formula; symmetry; functional; calculated least direct gap [eV]; calculated band gap with spin-orbit coupling [eV]
AlTc3O12; R3c; HSE06; 4.68; 4.68